Task: estimate the WC result for vanadium digermanide (space group I4/mmm, no. 139).
Answer: density of states within about 0.2 eV of the Fermi level 0.424 states/eV per atom and mean Fermi velocity 4.890 10⁵ m/s

Task: estimate the PBEsol result for Zn2PdBa (space group Cmcm, no. 63).
Answer: density of states within about 0.2 eV of the Fermi level 0.451 states/eV per atom

Q: What does r2SCAN+SOC give for AlGa2Ta (space group I4/mmm, no. 139)?
A: The density of states within about 0.2 eV of the Fermi level is 0.144 states/eV per atom.

Task: estimate the rev-vdW-DF2 result for the (110) facet of Mo2TaTi (space group Cmcm, no. 63) (thickness t = 10.3 Å).
Answer: density of states within about 0.2 eV of the Fermi level 1.187 states/eV per atom

Q: What does r2SCAN give for the (001) facet of PdIrHf2 (space group C2/m, no. 12) (thickness t = 19.9 Å)?
A: The density of states within about 0.2 eV of the Fermi level is 0.634 states/eV per atom.

Q: What does HSE06 give for a (110) surface slab of GaNbHf2 (approximately 7 Å thick, with In on the outermost Ga sites)?
A: The density of states within about 0.2 eV of the Fermi level is 0.740 states/eV per atom.

Q: What does vdW-DF-C09 give for a (10-10) surface slab of SnAgY (approximately 8 Å thick, with Cd on the outermost Ag sites)?
A: The density of states within about 0.2 eV of the Fermi level is 0.723 states/eV per atom.

Task: estimate the HSE06 result for a (010) film of Zr2O (about 8 Å thick, with Sn for the outermost Zr).
Answer: density of states within about 0.2 eV of the Fermi level 0.316 states/eV per atom

Task: estimate the PBEsol result for YLaS2 (space group R-3m, no. 166).
Answer: density of states within about 0.2 eV of the Fermi level 0.500 states/eV per atom and mean Fermi velocity 6.494 10⁵ m/s

Q: What does PBEsol give for the (110) facet of AlIrTcTa (space group F-43m, no. 216) (thickness t = 13.1 Å)?
A: The density of states within about 0.2 eV of the Fermi level is 0.423 states/eV per atom.

Task: estimate the HSE06 result for the (100) facet of PdLaGeN (space group P4/nmm, no. 129) (thickness t = 5.9 Å).
Answer: density of states within about 0.2 eV of the Fermi level 0.354 states/eV per atom

Q: What does r2SCAN give for a (101) surface slab of Zn2RuTi3 (~9 Å thick ({310} of the parent cubic lattice), outermost Ti replaced by Nb)?
A: The density of states within about 0.2 eV of the Fermi level is 0.635 states/eV per atom, the spin polarisation near the Fermi level is -11.86 % and the largest spin moment on one atom is 1.201 μB.

Task: estimate the r2SCAN result for the (101) surface of BaSc4Al5 (space group P4/mmm) (13.6 Å film).
Answer: density of states within about 0.2 eV of the Fermi level 0.628 states/eV per atom

Task: estimate the PBEsol result for the (100) facet of Bi3InTe4 (space group I4/mmm, no. 139) (thickness t = 6.4 Å) (remark: doubtful).
Answer: density of states within about 0.2 eV of the Fermi level 0.704 states/eV per atom

Task: estimate the r2SCAN result for the (10-10) facet of kotulskite (palladium monotelluride) (thickness t = 14.4 Å).
Answer: density of states within about 0.2 eV of the Fermi level 0.457 states/eV per atom

Q: What does r2SCAN+D3(BJ) give for a two-dimensional crystal of Sn2VS6 (space group R-3, no. 148) (1L)?
A: The density of states within about 0.2 eV of the Fermi level is 0.348 states/eV per atom.